DFT results

formula, case, method, remark, result
amorphous Al2O3 with 7.2 OH per nm², "reaction SiMe3Cl → SiMe3* + Cl* (SiMe3Cl = chlorotrimethylsilane), 1.11 nm² cell", r²SCAN+rVV10, this method missed its lab check on barriers; one patch of a glass that a learned potential made; the slab has a lower form, activation barrier (from the adsorbed state) 1.06 eV; transition-state energy (relative to the separated reactants) 0.36 eV
α-cristobalite SiO2(101) with 4.9 single silanols per nm², "etch step (*O)3Si(OH) + HF(g) + H2O(g) → (*O)2SiF(OH) + *OH + H2O(g) (HF breaking the Si-O back bond, with H2O as the proton's relay), 1.63 nm² cell", ωB97M-V//r²SCAN+rVV10 with a CCSD(T) cluster correction, r2SCAN+rVV10 missed its lab check on barriers, activation barrier (from the adsorbed state) 1.23 eV; transition-state energy (relative to the separated reactants) 0.08 eV; reverse barrier (from the adsorbed products) 0.49 eV
clean Si(001) 2×1, "reaction AsH2C(CH3)3(g) → AsHC(CH3)3* + H* (dissociative adsorption; AsHC(CH3)3 goes to the Si atom and H to the Ge atom) at the two atoms of one dimer (bare Si and bare Ge), surface cell area 2.36 nm²", RPBE//r²SCAN+rVV10, r2SCAN+rVV10 missed its lab check on barriers, activation barrier (from the adsorbed state) 0.68 eV; transition-state energy (relative to the separated reactants) 0.07 eV; reverse barrier 1.06 eV
"H/Si(001)-(2×1), H-covered everywhere but the reaction site", "reaction SiH4(g) → SiH3* + H* (dissociative adsorption) at neighbouring atoms of two dimers in one row (bare Si and bare Si), surface cell area 2.36 nm²", r²SCAN+rVV10, this method missed its lab check on barriers; the saddle may be that of another motion, activation barrier (from the adsorbed state) 0.15 eV; transition-state energy (relative to the separated reactants) -0.09 eV; reverse barrier 2.39 eV; overall barrier (largest rise from any state to a later one) 0.15 eV
"bare CoSi2(111), ending in a Si-Co-Si trilayer", "etch step HF(g) → F (on 1 Si) + H (on 1 Co and 1 Si) (HF breaking its H-F bond), 1.10 nm² cell", RPBE//r²SCAN+rVV10, not checked against measurements, activation barrier (from the adsorbed state) 0.54 eV; transition-state energy (relative to the separated reactants) 0.45 eV; reverse barrier 1.64 eV
"otherwise H-covered Si(001)-2×1, with one Sb atom just under the site", "reaction Ge2H6(g) → GeH3* + GeH3* (dissociative adsorption) at the two atoms of one dimer (bare Si and bare Si), 2.36 nm² cell", HSE06-D3(BJ)//r²SCAN+rVV10, r2SCAN+rVV10 missed its lab check on barriers, activation barrier (from the adsorbed state) 0.70 eV; transition-state energy (relative to the separated reactants) 0.06 eV; reverse barrier 1.86 eV; overall barrier (largest rise from any state to a later one) 0.70 eV
non-crystalline Si₃N₄ with 4.3 surface NH₂ and 4.3 surface NH per square nanometer, "reaction N-H* + Ta(NMe2)5 → N-Ta(NMe2)4* + HNMe2 (Ta(NMe2)5 = pentakis(dimethylamido)tantalum), 1.16 nm² surface unit cell", optB88-vdW//r²SCAN+rVV10, r2SCAN+rVV10 missed its lab check on barriers; its edge-sharing tetrahedra may be unusually reactive; one patch of a glass that a learned potential made; the slab has a lower form, activation barrier (from the adsorbed state) 0.65 eV; transition-state energy (relative to the separated reactants) -0.62 eV
Ge(100)-(2×1) with H-Ge-Ge-H surface dimers, "reaction Ge-H* + SiCl4 → Ge-SiCl3* + HCl (ligand exchange on a hydrogen-ended surface), surface cell area 1.28 nm²", HSE06-D3(BJ)//r²SCAN+rVV10, not checked against measurements, "activation barrier (from the adsorbed state) 1.81 eV; transition-state energy (relative to the separated reactants) 1.31 eV; reverse barrier (from the adsorbed products) 1.49 eV; overall barrier (largest rise from any state to a later one, desorption included) 1.81 eV"
amorphous WO₃ with 4.1 OH/nm² (model of the native oxide on W), "reaction Hacac → acac* + H* (by O-H scission; Hacac = acetylacetone (enol)), 1.46 nm² surface unit cell", HSE06-D3(BJ)//r²SCAN+rVV10, "r2SCAN+rVV10 missed its lab check on barriers; from a constrained structure, not a true saddle; one patch of a glass that a learned potential made", activation barrier (from the adsorbed state) 0.84 eV; transition-state energy (relative to the separated reactants) -0.23 eV
bare α-MoO3(010), "etch step ClF3(g) → ClF2 (on 1 O) + F (on 1 Mo) (ClF3 breaking its Cl-F bond), 1.29 nm² cell", ωB97M-V//r²SCAN+rVV10, not checked against measurements; the slab may be too thin, activation barrier (from the adsorbed state) 0.82 eV; transition-state energy (relative to the separated reactants) 0.47 eV; reverse barrier 0.16 eV; overall barrier (largest rise from any state to a later one) 0.82 eV
Au(111) with a terrace Br coverage of 0.9 nm⁻², "etch step *AuBr + *Br → AuBr2(g) (the Au is an adatom, and takes Br from the terrace), surface unit cell of 1.16 nm²", rev-vdW-DF2//r²SCAN+rVV10, not checked against measurements; a higher saddle may lie on the way, activation barrier 0.03 eV; reverse barrier (from the adsorbed products) 0.39 eV
pristine TiN(100), "reaction BuNH2 → C4H10N* + H* (by N-H scission, with the H going to the surface's N; BuNH2 = butylamine), 1.16 nm² surface unit cell", RPBE//r²SCAN+rVV10, r2SCAN+rVV10 missed its lab check on barriers, activation barrier (from the adsorbed state) 1.13 eV; transition-state energy (relative to the separated reactants) 1.09 eV